Calculated properties

Compound  Space group  Case  Theory  Remark  Result
HN(CH₃)₂(ads) → N(CH₃)₂(ads) + H(ads) on NiSi(010) (Ni/Si termination, b < a < c)  -  -  harmonic transition-state theory on rev-vdW-DF2  this method missed its lab check on barriers  log10(k1/s⁻¹), forward step, T = 200 °C 8.4; log10(k1/s⁻¹), forward step, T = 300 °C 9.2; log10(k1/s⁻¹), forward step, T = 400 °C 9.8; 300 °C reverse rate constant per site at unit coverages, log10(k/s⁻¹) 6.5; common logarithm of the reaction probability per molecule striking the surface from the gas at 300 °C 0.0
non-crystalline Ga₂O₃  -  Ga atom (bonded to 5 O; 3.78 Å from the defect) at an O vacancy holding one H (charge +1; as H on metal; the missing O was bonded to 3 Ga; nearest metals Ga at 1.9 Å, Ga at 1.9 Å, Ga at 2.2 Å, Ga at 3.2 Å and Ga at 3.4 Å)  r2SCAN meta-GGA  such values missed their lab check; a learned potential made the glass  nuclear quadrupole coupling constant C_Q of ⁷¹Ga -10.8 MHz; EFG tensor asymmetry 0.85
NH₃* → NH₂* + H* step on the (001) face of Al/Cu-terminated η2-CuAl, indexed with b < c < a  -  -  optB88-vdW//rev-vdW-DF2  the same calculation in rev-vdW-DF2 missed its lab check  ETS − EIS, with the adsorbed reactant as initial state 0.86 eV; energy of the activated complex relative to the reactant in the gas phase -0.26 eV
AlAs (aluminium arsenide)  F4̄3m, #216  Al PKA, 144-atom simulation box at 0 K, 4 bonded As neighbours, impulse along [-1 1 0.2] at 43° to the direction towards one of them, Al atom 4.0 Å forward along the recoil axis and 0.6 Å off it  r2SCAN molecular dynamics  not checked against measurements; from the kinematics of one head-on collision with a free atom  threshold H ion energy for any lasting displacement damage 74.9 eV; threshold He ion energy for any lasting displacement damage 23.1 eV; threshold B ion energy for any lasting displacement damage 12.7 eV; threshold F ion energy for any lasting displacement damage 10.7 eV; threshold Ar ion energy for any lasting displacement damage 10.8 eV; threshold As ion energy for any lasting displacement damage 13.4 eV
diamond cubic Si  Fd-3m  Au on Si's site next to B on Si's site, net spin 1 μB at charge +1 and 2 μB at charge 0  DD-r2SCAN  the spin is unsure; such barriers missed their lab check, and real ones can be far lower  Marcus barrier height for electron trapping at the defect with charge +1 2.19 eV; hole capture barrier from Marcus theory (initial charge state 0) 0.09 eV
layer of atomic F on the ferromagnetic Ni(111) surface  -  10.5 fluorine atoms per square nanometer  BEEF-vdW on rescaled rev-vdW-DF2 geometries  the same calculation in rev-vdW-DF2 missed its lab check on pure metals  per-F average adsorption energy relative to gaseous HF minus one-half gaseous H₂, negative if exothermic -0.08 eV
amorphous In-Ga oxide (In:Ga = 1:1)  -  O atom (neighbours Ga at 1.82 Å (which has 4 O), Ga at 1.87 Å (5 O), In at 2.19 Å (5 O); 2.65 Å from the defect) at interstitial H (charge -1; as H on metal; nearest metals In at 1.8 Å, Ga at 2.9 Å, Ga at 3.0 Å, Ga at 3.2 Å and Ga at 3.3 Å)  HSE06 ΔSCF on r2SCAN geometries  not checked against measurements; a learned potential made the glass; usually not the lowest form at this charge; without the cell's charged background, about 0.2 eV higher per unit of positive charge  O 1s core-level binding energy shift relative to the O average in the defect-free film -0.64 eV
(011̄2) GaF₃ at the fivefold site  -  reaction Ga* + 3 F* + THF(g) → Ga vacancy + GaF3(THF)(g) at a top Ga atom (originally bonded to 5 F), 2.01 nm² supercell  RPBE//r2SCAN+rVV10  not checked against measurements  net reaction energy per atom removed 1.40 eV
NbAl₃ (niobium trialuminide)  I4/mmm, #139  D0_22, constant P = 4 GPa, tension ∥ [001], other stress components relaxed, stress and strain relative to the hydrostatically compressed cell  r2SCAN meta-GGA  not checked against measurements; in r2SCAN an instability sets in before the peak  ideal strength in tension (first peak of the true stress vs. strain curve) 37.1 GPa; critical engineering strain εc at peak tensile stress 25 %
CdSe (cadmium(II) selenide)  P6₃mc, #186  substitutional F solute on the Se site at the (0001) deformation fault (I2), charge state +1  r2SCAN meta-GGA  not checked against measurements  dopant segregation energy at the site closest to the fault plane, taken from the side of the polar fault with the lower dopant energy, negative values meaning segregation is favored 0.048 eV; dopant segregation energy at the most favorable site near the fault, taken from the side of the polar fault with the lower dopant energy, negative values meaning segregation is favored -0.001 eV
amorphous InGaZnO4 (cooled at 270 K/ps)  -  O atom (neighbours Ga at 1.92 Å (which has 4 O), Zn at 2.16 Å (4 O), In at 2.16 Å (6 O), In at 2.23 Å (5 O); 1.53 Å from the defect) at an O vacancy (charge +2; the missing O was bonded to 1 In and 2 Ga; nearest metals Ga at 2.0 Å, In at 2.1 Å, In at 2.8 Å, Ga at 3.0 Å and Ga at 3.1 Å)  LAK with a full core hole on r2SCAN geometries  such values missed their lab check; a learned potential made the glass  O K-edge absorption onset shift relative to the same atom without the defect 0.09 eV; O K-edge XAS centroid shift vs. the same atom in the defect-free structure -0.44 eV
zinc blende gallium(III) antimonide  F4̄3m, #216  Mn substitutional on Ga, RTA at 300 K, q = -1, S = 5/2, n_def = 1×10²⁰ cm⁻³, without phonon–carrier scattering  PBEsol (partly with r2SCAN force constants) + T-matrix and Boltzmann transport  the same calculation in r2SCAN missed its lab check on dopants that give free carriers; the defect's scattering is probably a little low; leaves out scattering by the defect's spin or reorientation; the host's gap nearly or wholly closes in this functional  cut-off frequency below which phonon modes account for 50% of the lattice heat conduction 0.96 THz; MFP below which phonons contribute 50% of the lattice thermal conductivity 320 nm
atomic H adsorbed on Al-terminated RuAl(100) precovered with 16.7 H per nm²  -  1.07 nm² cell  r2SCAN+rVV10//rev-vdW-DF2  the same calculation in rev-vdW-DF2 missed its lab check on clean surfaces; the layer rearranges into a higher form than its reference, and a lower one may exist  E_form (ref. H₂(g)) -0.46 eV; ΔE_ads relative to the clean surface (positive = weaker adsorption) -0.36 eV
a-InGaZnO (In:Ga:Zn = 1:2:1)  -  Ga atom (bonded to 5 O and 1 H; to 5 O without the defect; 2.11 Å from the defect) at an O vacancy with one H 3.9 Å away (charge -1; as H on metal; the missing O was bonded to 1 In and 2 Ga; the metals nearest to the vacant site are In at 1.4 Å, Ga at 1.7 Å, Zn at 2.2 Å, Ga at 2.8 Å and Zn at 3.6 Å)  LAK on r2SCAN geometries  such values missed their lab check; a learned potential made the glass; metals trap two of the electrons, and in HSE06 such forms are almost never as stable as charge +1  nuclear quadrupole coupling constant C_Q of ⁷¹Ga 20.5 MHz
α-cristobalite SiO2(101) with 4.9 single silanols per nm²  -  reaction O-H* + Si(OEt)4 + MeNH2 → O-Si(OEt)3* + EtOH + MeNH2 (first ligand exchange), 1.63 nm² cell  HSE06-D3(BJ)//r2SCAN+rVV10 with a ωB97M-V cluster correction  not checked against measurements  energy of co-adsorbing both molecules before reaction, negative if bound -2.14 eV; reaction energy after byproduct desorption, relative to the separated reactants -0.88 eV; energy of the adsorbed products relative to the separated reactants, prior to desorption -2.45 eV; E_des of both gaseous products 1.57 eV
a regular Si-O bond near the interface of amorphous Al2O3 on amorphous SiO2  -  0.4 Å into the amorphous Al2O3 from interface 1, total charge 0, reaction: Si-O + H2 → Si-H + H-O  HISS  one path at one site in one model; not checked against measurements  EFS − EIS 0.79 eV